DFT results

formula & symmetry & case & method & remark & result \\
\hline
hexagonal TaSi$_2$ & P6$_2$22 & Mo substituting for Si (Mo$_{Si}$), chemical-potential range limited by precipitation of the pure elements or by vacancies forming spontaneously, without other compounds as competing phases & DFT-r2SCAN & not checked against measurements & Mo impurity formation energy in the Ta-rich limit, referenced to bulk Mo 1.66 eV; Mo impurity formation energy in the Si-rich limit, referenced to bulk Mo 2.35 eV \\
solid W(C12H10N3)2(NtBu)2 (C12H10N3 has SMILES c1ccc(N=N[N-]c2ccccc2)cc1) & - & molecular crystal, space group P-1, 2 formula units per primitive cell & PBE0-D4//rev-vdW-DF2 & the same calculation in rev-vdW-DF2 missed its lab check on differences between like compounds & energy of sublimation in the static-lattice approximation 162.8 kJ mol⁻¹; Δ$_{sub}$H at 298 K (approximated by static Δ$_{sub}$E − 2RT) 157.8 kJ mol⁻¹; D4 term of the sublimation energy excluding zero-point and thermal effects 194.0 kJ mol⁻¹ \\
product complex of the gas-phase reaction Hf(CH3)2Cp2 + Si(O)(OSiH3)3 → Hf(CH2)(CH3)Cp2 + Si(OH)(OSiH3)3 & - & doublet; second reactant: a molecular model of a non-bridging oxygen, which is an Si-O radical; surface modeled: silica & ωB97X-D3(BJ) & - & entropy relative to the separated reactants at 298 K and 1 bar -208.1 J/(mol K); Hirshfeld charge of the first reactant fragment 0.22 e; spin density summed over the first reactant's atoms 0.95 \\
gaseous Hf2Cl8 in the saturated vapor over solid HfCl4 & - & P2/c chain phase, primitive cell of 2 formula units & r2SCAN+rVV10//rev-vdW-DF2 & the same calculation in rev-vdW-DF2 missed its lab check on differences between like compounds; melting and decomposition are ignored & mole fraction at the temperature giving a vapor pressure of 1 Torr 1.1e-05 \\
abstraction MoI$_4$(g) + SiH$_3$(g) → MoI$_3$(g) + SiH$_3$I(g) & - & - & CCSD(T)//ωB97X-D3(BJ) & the same calculation in ωB97M-V missed its lab check on transition metals' reaction enthalpies & enthalpy change of the reaction at 298 K -85.6 kJ mol⁻¹ \\
the gas-phase ion-pair formation e⁻ + AlHF → AlF⁺ + H⁻ + e⁻ & - & - & CCSD(T)//ωB97X-D3(BJ) & not checked against measurements & reaction threshold energy from thermochemistry at 0 K 10.32 eV \\
two-atom system of uncharged Cd and Ir in free space & - & positive sign corresponds to δ+ on Ir, lowest electronic state obtained & scalar-relativistic r2SCAN & - & dipole moment at R = 0.9 Å 1.95 D; dipole moment at R = 1 Å 1.55 D; dipole moment at R = 1.1 Å 2.38 D; dipole moment at R = 1.2 Å 2.11 D; dipole moment at R = 1.3 Å 1.68 D; dipole moment at R = 1.4 Å 1.05 D \\
graphite(0001) & - & one impact of a neutral 42 eV Ar atom, incident along the normal, on a line that passes 0.70 Å from C at the top and 0.72 Å from C at the top, slab at 0 K, depths below the host's highest atom, negative above it & r2SCAN molecular dynamics & one trajectory, not a mean & projectile kinetic energy at 0.9 fs 42.02 eV; projectile kinetic energy at 5.5 fs 41.67 eV; projectile kinetic energy at 10.1 fs 38.88 eV; projectile kinetic energy at 15.1 fs 27.60 eV; projectile kinetic energy at 18.7 fs 16.09 eV; projectile kinetic energy at 23.3 fs 6.51 eV \\